First-principles data

Crystal; Functional; Shortest P-Mo distance (adsorbate P, surface Mo) [Å]; Longest fluorine-phosphorus bond length in the adsorbate [Å]
PF3 adsorbed on Si-terminated Mo5Si3(110); rev-vdW-DF2; 2.35; 1.59